* Ga2In6As4Sb3P (Fmm2): r2SCAN enthalpy of mixing ΔH_mix from the Pmm2 end members In3GaAs2Sb2 and In3GaAs2P2 3.998 meV atom⁻¹
* GaIn3As2SbP (C2): r2SCAN enthalpy of mixing ΔH_mix from the Pmm2 end members In3GaAs2Sb2 and In3GaAs2P2 7.718 meV atom⁻¹